When PtPd4Cu4 in I4/mmm is calculated with PBEsol, the single-crystal elastic constant C33 is 227.5 GPa, the single-crystal elastic constant C44 is 91.73 GPa, the polycrystalline Poisson's ratio ν (Hill average) is 0.362, the longitudinal acoustic velocity (polycrystalline average) is 4.760 km/s, the transverse sound velocity v_t of the polycrystalline aggregate is 2.216 km/s and the Debye temperature derived from elastic moduli is 313.5 K. When Ge5C3 in I-42m is calculated with r2SCAN, the single-crystal elastic constant C33 is 247.1 GPa, the single-crystal elastic constant C44 is 142.1 GPa, the polycrystalline Poisson's ratio ν (Hill average) is 0.178, the empirical-model Hv is 17.32 GPa, the longitudinal acoustic velocity (polycrystalline average) is 7.099 km/s and the transverse sound velocity v_t of the polycrystalline aggregate is 4.444 km/s.